When NH3* → NH2* + H* on Ru(10-15) already carrying 8.9 × 10¹⁴ O adatoms/cm² (1.35 nm² surface supercell) is calculated with harmonic transition-state theory on optB88-vdW//rev-vdW-DF2 (remark: the same calculation in rev-vdW-DF2 missed its lab check on clean surfaces' barriers; the barrier may be too high, as the path starts above the reactants' lowest state; the layer rearranges into a higher form than its reference, and a lower one may exist; the search may have missed a lower arrangement of the layer; any barrier to entering the layer is left out), the common logarithm of the reaction probability per surface collision from the gas phase at 300 °C, layer blocking not included is -3.7.

When the reaction Ge-H* + HfCl4 → Ge-HfCl3* + HCl on (2×1)-reconstructed Si0.5Ge0.5(100) with each dimer atom capped by one H (1.22 nm² surface unit cell, gas-phase pressure of 10 Pa) is calculated with transition-state theory on HSE06-D3(BJ)//r2SCAN+rVV10 (remark: r2SCAN+rVV10 missed its lab check on sticking probabilities; one random arrangement of the alloy; with estimated vibrations), the common logarithm of the forward reaction rate coefficient (per second, from the adsorbed state) at 250 °C is -0.3.